MACE-MPA-0 (machine-learned potential) predicts that a neutral Ba monovacancy (V_{Ba}) (site 3 of 3) in barium bismuth oxide (Ba₄Bi₂O) [P2₁/m, no. 11] (28-atom cell, μi = μi(pure element)) has a formation energy of 1.95 eV.
HSE06 hybrid DFT gives the (101) surface of Hf-Zn-Ga compound Hf₄ZnGa [P4/mcc, no. 124] (4.0 Å slab) a WF of 3.78 eV.
PET-OMat-S (machine-learned potential) predicts that the (100) surface of Ti4NiGe3 [I4/mcm] (9.7 Å film) has a specific surface energy of 1.87 J/m².
HSEsol predicts that a two-dimensional crystal of BiInSb₂Se₆ [Cm, no. 8] (number of layers: 2) (remark: doubtful) has an ionisation energy of 5.61 eV.
HSE12+SOC gives the (100) surface of lanthanum yttrium antimonide (La₂YSb₂) [P4/mbm, no. 127] (12.5 Å slab) a density of states within about 0.2 eV of the Fermi energy of 0.746 states/eV per atom.
rVV10 gives a W dopant on a Sr site (W_{Sr}) in strontium orthostannate [Cmce, no. 64] (on 1 of 8 sublattice sites) (remark: doubtful: it includes the strain energy of another functional's geometry) a ΔE_sub of 5.56 eV.
r2SCAN meta-GGA gives cesium potassium scandium telluride (CsK₃Sc₄Te₈) [Imm2, no. 44] a direction-averaged hole mass mh (harmonic mean) of 0.365 m0 and a mixing energy relative to CsScTe₂ and KScTe₂ in the P63/mmc structure of 6.214 meV per atom.
BLYP+D3(BJ) predicts that the (010) surface of indium gallium phosphide (InGaP₂) [Pmc2₁, no. 26] (13.9 Å slab) (remark: doubtful: it includes the strain energy of another functional's geometry) has a specific surface energy of 0.96 J/m².
BEEF-vdW predicts that the Ag₂Te₃S (010) surface [Cc, no. 9] (18.1 Å slab) has a conduction band minimum below the vacuum level of 4.46 eV.
PET-OMat-S+D3(BJ) (machine-learned potential) gives RuGa2 [Fddd] a volume per atom of 14.0 Å³/atom.
HSE06 hybrid DFT gives the K₃H₂F (100) surface [Immm, no. 71] (9.7 Å slab) a specific surface energy of 0.34 J/m².
optB88-vdW predicts that W₂SeTe₃ [Cm, no. 8] has a me* of 0.56 m0.
vdW-DF3-opt1 predicts that a (100)-oriented film of gallium antimonide (approximately 14 Å thick, with P on the outermost Sb sites) has a density of states within about 0.2 eV of the Fermi energy of 0.413 states/eV per atom.
HSE06 hybrid DFT gives the Ba-Pt-Zn compound BaPt₂Zn₄ [P4₂/mnm, no. 136] a calculated electronic band gap of 0.00 eV.
WC predicts that the (010) surface of tantalum molybdenum nitride (Ta₂MoN₃) [Pmc2₁, no. 26] (8.9 Å slab) (remark: doubtful: it includes the strain energy of another functional's geometry) has a specific surface energy of 3.19 J/m².
DFT (PBEsol) gives the (11-20) surface of Mo-Ru compound Mo₂Ru₅ [R-3m, no. 166] (6.7 Å slab) a specific surface energy of 3.02 J/m².